WN [Pm-3m, #221], copper substituting for nitrogen (CuN)
functional: optB86b-vdW on r2SCAN geometries
remark: not checked against measurements
solution energy (against bulk Cu and N2): 3.48 eV

BH3(ads) → BH2(ads) + H(ads) on Mo(110) at a Cl precoverage of 5.3 nm⁻², simulation cell of 1.12 nm² in the surface plane
functional: RPBE//rev-vdW-DF2
remark: the layer rearranges into a higher form than its reference, and a lower one may exist
reverse activation barrier from the separately adsorbed products: 0.50 eV

wurtzite AlN co-doped with Mg (33.3% of cation sites) and V (16.7% of cation sites), unstressed, disorder represented by a single Al24Mg16V8N48 quasirandom cell
functional: r2SCAN+rVV10
effective coordination number of Al: 3.8
mean bond length of Al: 1.891 Å
effective coordination number of V: 3.8
mean bond length of V: 1.819 Å
effective coordination number of Mg: 3.8
mean bond length of Mg: 2.035 Å

amorphous mixed oxide of indium, gallium and zinc in the atomic proportions 2:1:1, In atom (bonded to 6 O; to 5 O without the defect; 3.69 Å from the defect) at interstitial H (charge +1; as a hydroxyl; nearest metals Zn at 2.4 Å, In at 2.6 Å, Zn at 2.6 Å, Ga at 2.7 Å and In at 2.8 Å)
functional: LAK on r2SCAN geometries
remark: such values missed their lab check, which had only other elements; a learned potential made the glass; includes a lasting rearrangement of the glass
quadrupole coupling C_Q of ¹¹⁵In: 214 MHz

pair of neutral H and B atoms in vacuum, lowest-energy electronic state found
functional: scalar-relativistic r2SCAN
highest occupied orbital energy (0.6 Å apart): -5.48 eV
highest occupied orbital energy (0.7 Å apart): -5.40 eV
highest occupied orbital energy (0.8 Å apart): -5.39 eV
highest occupied orbital energy (0.9 Å apart): -5.42 eV
highest occupied orbital energy (1 Å apart): -5.49 eV

gaseous PtI2
functional: PBE0-D3(BJ)
remark: spin-orbit coupling is treated only roughly
dipole moment: 0.00 D
HOMO energy: -7.64 eV
computed HOMO-LUMO gap: 2.73 eV
zero-point energy: 3.0 kJ/mol
standard entropy at 298 K: 319 J/(mol K)

6-layer stack of InSe in AbbA BccB CaaC AbbA BccB CaaC stacking, bottom-up stacking notation, uppercase anions
functional: rev-vdW-DF2 with spin-orbit coupling
remark: not checked against measurements
share of the valence band maximum on layer 6 from the bottom: 9 %
conduction band minimum relative to the vacuum above (at Γ): -5.090 eV
share of the conduction band minimum on layer 1 from the bottom: 12 %
share of the conduction band minimum on layer 2 from the bottom: 16 %
share of the conduction band minimum on layer 3 from the bottom: 18 %
share of the conduction band minimum on layer 4 from the bottom: 19 %

TiB [Pnma], r2SCAN structure, axes b < c < a
functional: r2SCAN + Boltzmann transport with a constant mean free path
remark: not checked against measurements
transverse orbital magnetoresistance Δρ/ρ (averaged over three axes, with field times mean free path at 100 T nm): 0.35 %
transverse orbital magnetoresistance Δρ/ρ (averaged over three axes, with field times mean free path at 1000 T nm): 18 %
longitudinal orbital magnetoresistance Δρ/ρ (averaged over three axes, with field times mean free path at 100 T nm): 0.12 %
longitudinal orbital magnetoresistance Δρ/ρ (averaged over three axes, with field times mean free path at 1000 T nm): 5.7 %

180° domain wall of (010) orientation in Hf0.5Zr0.5O2 in its polar orthorhombic Pca2_1 structure, with the tetragonal pattern reversed and the polar layers in register, which is locally Pbca, cations ordered in planes that alternate along c, at +2% biaxial strain across the polar axis
functional: r2SCAN+rVV10
remark: not checked against measurements
wall energy: 17.3 mJ/m²
barrier for the whole wall to move one step (with oxygen crossing the cation plane): 232.6 mJ/m²
field that removes the barrier for the whole wall to move at 0 K (with oxygen crossing the cation plane): 13 MV/cm
change in polarization across the wall (with oxygen crossing the cation plane): 140.5 μC/cm²
expansion across the wall: -4 pm

reaction between surface-bound ScBr3 and Al that leaves ScBr2 and AlBr adsorbed on an Al3Sc(111) surface terminated by both aluminum and scandium
functional: harmonic transition-state theory on rev-vdW-DF2
remark: this method missed its lab check on barriers
log10 of the forward rate constant in s⁻¹ (200 °C, per site at unit coverages): 2.4
log10 of the forward rate constant in s⁻¹ (300 °C, per site at unit coverages): 4.2
log10 of the forward rate constant in s⁻¹ (400 °C, per site at unit coverages): 5.4
log10 of the backward rate constant in s⁻¹ (300 °C, per site at unit coverages): 11.1

low-density a-InGaZnO4 (ρ = 4.75 g/cm³), Zn atom (bonded to 4 O; 3.06 Å from the defect) at an O vacancy holding one H (charge -1; as H on metal; the missing O was bonded to 1 In, 1 Ga and 1 Zn; nearest metals In at 1.7 Å, Zn at 1.8 Å, Ga at 2.3 Å, In at 3.7 Å and In at 4.2 Å)
functional: HSE06 on r2SCAN geometries
remark: such values missed their lab check; a learned potential made the glass; metals trap two of the electrons, and in HSE06 such forms are almost never as stable as charge +1
quadrupole coupling C_Q of ⁶⁷Zn: 26.4 MHz

S substituting for Al at the (211) twin boundary in θ-CuAl2, GB solute coverage = 1.36 atoms nm⁻²
functional: r2SCAN + Landauer transport
remark: this method missed its lab check on pure metals' clean boundaries; may include another fault beside the boundary; may not be converged
specific resistance added to the clean boundary's: 0.151 fΩ m²
specific resistance: 1.06 fΩ m²
mean electron reflection probability: 50.3 %
Landauer conductance per area: 0.4728 ×10¹⁵ S/m²

splitting of surface-bound SiF into adsorbed fluorine and silicon atoms on Ru(0001)
functional: r2SCAN+rVV10//rev-vdW-DF2
remark: not checked against measurements
reaction energy (each species adsorbed separately): 1.24 eV

amorphous SiO2 surface with an OH density of 4.1 nm⁻², reaction O-H* + Ru(EtCp)2 → O-Ru(EtCp)* + EtCpH (Ru(EtCp)2 = bis(ethylcyclopentadienyl)ruthenium) at a full inhibitor layer of methanesulfonic acid (bound by MeSO3H + OH* → CH3SO3* + H2O; 3.4 per nm²), lateral cell area: 1.45 nm²
functional: optB88-vdW//r2SCAN+rVV10
remark: not checked against measurements; a spectator ligand has slipped on or left its metal; one patch of a glass that a learned potential made; the slab has a lower form
transition-state energy (relative to the separated reactants): 2.29 eV
activation barrier (from the adsorbed state): 3.29 eV
reaction energy (from the separated reactants to the adsorbed products): 2.37 eV

SiH3OC(CH3)(CHC(CH3)(O))* on Rh(211)
functional: rev-vdW-DF2
remark: a lower, chelated state may have been missed
zero-point energy change on adsorption: -0.03 eV
net Bader charge on the adsorbate: -0.32 e
work function change on adsorption (one adsorbate per 1.07 nm²): -0.84 eV
highest harmonic wavenumber of the adsorbate: 3045 cm-1

monoclinic HfO2 [P2_1/c, #14], fluorine–nitrogen complex (FO–NO), ground-state structure at each charge state q
functional: r2SCAN meta-GGA
remark: the supercell may bias an open shell's anisotropy; unreliable, as a carrier is only weakly bound; not checked against measurements
slope of the formation energy with tensile biaxial strain in the (001) plane (charge -1, Fermi level at the valence band top): -72 meV/%
slope of the formation energy with tensile strain under uniaxial stress along [100] (charge -1, Fermi level at the valence band top): -86 meV/%